DFT results

O-site Cl dopant in amorphous InGaZnO (In/Ga/Zn = 5/1/3), charge +1, as a chloride ion, with Cl bonded to Zn at 2.26 Å, Ga at 2.31 Å, In at 2.75 Å by r2SCAN (remark: a learned potential made the glass) → highest local vibrational mode frequency of the defect (harmonic, frozen host) 336 cm^-1, q_Bader of that Cl -0.66 e
amorphous Si3N4 surface with 4.3 NH2 nm⁻² and 4.3 NH nm⁻², reaction N-H* + Ru(EtCp)2 → N-Ru(EtCp)* + EtCpH (Ru(EtCp)2 = bis(ethylcyclopentadienyl)ruthenium), A = 1.16 nm² per cell by ωB97M-V//r2SCAN+rVV10 (remark: r2SCAN+rVV10 missed its lab check on barriers; a higher saddle may lie on the way; a lower path may exist; its edge-sharing tetrahedra may be unusually reactive; one patch of a glass that a learned potential made; the slab has a lower form) → apparent activation energy relative to the separated reactants 1.99 eV
ruthenium metal (space group Fm-3m), (111) ISF, stretched by 3% perpendicular to the plane, with the work term for that constant stress included by r2SCAN (remark: not checked against measurements) → planar fault energy -429 mJ/m²
the aqueous cleavage of the Si-O bond of SiF3-OSi(OH)3 (a cluster model of SiO2) by water (helped by HF), 3 further explicit waters, etchant at 1 mol/L, associative path by LC-ωPBE-D3(BJ)/SMD//B3LYP-D4 (remark: this method missed its lab check; in ωB97M-V/SMD it lies below a neighboring minimum, so is no barrier from that side) → ΔG(separated reactants → TS2) at 25 °C with 2 H transfers in TS2 11.4 kJ mol⁻¹, TS3 free energy referenced to the free reactants (H transfer, 25 °C) 30.6 kJ mol⁻¹
gallium(III) nitride (space group P63mc), N-site O at a c-type TSD, b = [0001], line direction [0001], lowest-energy core found, one defect every 10.4 Å along the line by r2SCAN (remark: not checked against measurements) → +1/-1 charge-state transition energy at the dislocation core, referenced to the bulk valence band edge 1.82 eV
gaseous Sn(SMe)4, name: tetrakis(methanethiolato)tin by binary-encounter-Bethe (BEB) theory on Hartree-Fock orbitals with an ωB97M-V threshold (remark: not checked against measurements) → total electron ionization cross section at 10 eV 1.06 Å², total electron ionization cross section at 12 eV 3.25 Å², total electron ionization cross section at 15 eV 7.17 Å², total electron ionization cross section at 20 eV 14.2 Å², total electron ionization cross section at 30 eV 23.4 Å², total electron ionization cross section at 50 eV 30.0 Å²
rearranged OH-bearing amorphous InGaZnO4 slab with 0.9 Br atoms per nm² in place of OH, surface area of 1.16 nm² per cell by HSE06//r2SCAN+rVV10 (remark: one patch of a glass that a learned potential made) → E_VBM − E_vac for the upper half of the slab -7.75 eV, lowest empty level of the top half of the slab, measured from vacuum -4.43 eV
cubic Laves phase Al2La (space group Fd-3m), (111) top surface, current along [10-1], single crystal with fully diffuse surfaces by r2SCAN + a Boltzmann size-effect model (remark: not checked against measurements; its bulk resistivity comes from a calculation that missed its lab check) → ρ(295 K) of a square wire, w = h = 5 nm 84.4 uOhm cm, ρ(295 K) of a square wire, w = h = 10 nm 67.5 uOhm cm, ρ(295 K) of a square wire, w = h = 20 nm 59.1 uOhm cm
amorphous SiO2 with 4.1 OH groups/nm², surface Si atom (bonded to 3 O, and to N of the adsorbate; 1.7 Å below the adsorbate-free surface's top heavy atom) beside the adsorbed product of the step OH* + aniline → NHPh* + H2O, adsorbate coverage of 0.69 per nm² by HSE06 ΔSCF on r2SCAN+rVV10 geometries (remark: its lab check passed, but had no case like this; one small patch, and a learned potential made the glass; the surface is metastable, as it has a lower form; the product may have lower forms) → Si 2p3/2 core-level binding energy (CLBE, from the surface's pre-adsorption vacuum level, aligned to one measured peak) 108.57 eV, binding energy offset of the silicon 2p3/2 photoemission peak from the substrate's own peak -0.35 eV
single gas-phase pair of neutral Re and Au atoms, energetically lowest electronic state obtained by scalar-relativistic r2SCAN → HOMO eigenvalue at an interatomic distance of 1 Å -5.18 eV, HOMO eigenvalue at an interatomic distance of 1.1 Å -5.38 eV, HOMO eigenvalue at an interatomic distance of 1.2 Å -4.52 eV, HOMO eigenvalue at an interatomic distance of 1.3 Å -4.30 eV, HOMO eigenvalue at an interatomic distance of 1.4 Å -4.15 eV, HOMO eigenvalue at an interatomic distance of 1.5 Å -4.21 eV
bare 2×1-reconstructed diamond(100), dimers symmetric, following fluorine adsorption to 11.9 × 10¹⁴ cm⁻², reaction HF(g) → F(surface) + 1/2 H2(g), surface area of 1.01 nm² per cell by RPBE//r2SCAN+rVV10 (remark: r2SCAN+rVV10 missed its lab check on metals; r2SCAN+rVV10's magnetism here may be an artefact) → average reaction energy from zero to this coverage -0.63 eV
the gas-phase reaction TeH(tBu) → TeH2 + Me2C=CH2 by transition-state theory on r2SCAN-D4//PBE0-D3(BJ) (remark: not checked against measurements) → log10 of the HPL rate constant k∞ in s⁻¹ at 200 °C -2.7, log10 of the HPL rate constant k∞ in s⁻¹ at 300 °C 0.3, log10 of the HPL rate constant k∞ in s⁻¹ at 400 °C 2.4